Task: estimate the r2SCAN on r2SCAN+rVV10 geometries result for an O atom (in C4H10AlO4; bonded to H and O) of the adsorbed product of the step O-AlMe(OiPr)* + O3 → O-AlMe(OCMe2-OOOH)* (earlier: AlMe2(OiPr) monomer binds at O-H and loses Me as CH4) on silanol-terminated SiO2 (α-cristobalite, (101) face) with 4.9 single ≡Si–OH sites per nm² (θ = 0.61 nm⁻²) (remark: the product may have lower forms).
Answer: net Bader charge of the oxygen atom in the ground state -0.59 e